Computed values

When [ReO<sub>3</sub>(C<sub>2</sub>H<sub>4</sub>NO<sub>2</sub>)(H<sub>2</sub>O)] in water (distorted octahedral, singlet, ligand bound by 1 amine N and 1 carboxyl O; ligand, in any protonation state: glycinate) is calculated with ωB97M-V/SMD//B3LYP-D4 with no outer waters, the Wiberg bond order from Re to the ligand's carboxyl O is 0.42, the Wiberg bond order from Re to the ligand's amine N is 0.33, the lowest Wiberg bond order from Re to oxo is 1.51, the highest Wiberg bond order from Re to oxo is 1.59 and the Wiberg bond order from Re to water is 0.19.